First-principles data

| Crystal | Space group | Theory | Mixing enthalpy with respect to Amm2 In2Ga2As3Sb and Amm2 Al2Ga2As3Sb [meV atom⁻¹] |
|---|---|---|---|
| orthorhombic Ga2InAlAs3Sb | #38 | WC | 21.09 |